DFT results

crystal  space group  system  functional  remark  isotropic ²⁷Al hyperfine coupling a [MHz]  axial ²⁷Al hyperfine coupling b (A∥ = a + 2b) [MHz]
wurtzite AlN  P63mc  Sc on Al's site next to a vacancy of N, charge 0, spin 1/2, about Cs symmetry, nucleus: Al with 3 N at 1.89 to 1.92 Å, 2.99 Å from the atom with the most spin, mean of 2 alike  PBEsol on HSE06 geometries  the isotropic part lacks core polarization  188  13.6
alpha-aluminum(III) oxide  R-3c, no. 167  Ge_{Al}-Hf_{Al} complex, charge +1, spin 1/2, about C3 symmetry, nucleus: Al with 6 O at 1.83 to 1.98 Å, 3.4 Å from the atom with the most spin, mean of 3 alike  DD-PBE0 on HSE06 geometries  this charge is never the stable one; the isotropic part lacks core polarization  4.59  0.69